DFT results

crystal; symmetry; case; functional; remark; result
α-quartz silica; P3221, No. 154; C_Si–Sn_Si center, charge 0, C1 symmetry, local vibrational mode: the 3rd highest of 5, in a phonon gap; r2SCAN; the structure may be metastable in r2SCAN; "fractional contribution of the defect's carbon atom to the kinetic energy of the mode 0.50; mode kinetic energy fraction on O at 1.41 Å from the defect's C 0.16; squared amplitude of the normalized mass-weighted eigenvector on an O atom close to the defect 0.07; mode kinetic energy fraction on O at 1.39 Å from the defect's C 0.04; polar angle θ of the displacement relative to c (defect C) 69 deg"
ferroelectric orthorhombic hafnium oxide; -; Al_Hf–H_i center, charge -2, C1 symmetry, local vibrational mode: the 3rd highest of 3; r2SCAN; -; "fractional contribution of the defect's hydrogen atom to the kinetic energy of the mode 0.94; mode kinetic energy fraction on O at 2.27 Å from the defect's H 0.03"
4H-silicon carbide; -; C_i–O_i center, 4H polytype, charge 0, C1 symmetry, local vibrational mode: the 6th highest of 6, in a phonon gap; r2SCAN; -; "fractional contribution of the defect's oxygen atom to the kinetic energy of the mode 0.26; kinetic energy fraction of the mode localized on a Si neighbor at 1.72 Å from the defect C 0.19; kinetic energy fraction of the mode localized on a Si neighbor at 1.66 Å from the defect O 0.07; kinetic energy fraction of the mode localized on a C neighbor at 1.48 Å from the defect O 0.06; polar angle θ of the displacement relative to c (defect O) 76 deg"
Si (silicon); -; As_Si–C_i center, charge -1, Cs symmetry, local vibrational mode: the highest of 2; r2SCAN; -; "fractional contribution of the defect's carbon atom to the kinetic energy of the mode 0.83; kinetic energy fraction of the mode localized on a Si neighbor at 1.81 Å from the defect C 0.09; kinetic energy fraction of the mode localized on a Si neighbor at 1.82 Å from the defect C 0.07; tilt of the defect C atom's oscillation direction away from ⟨110⟩ 8 deg"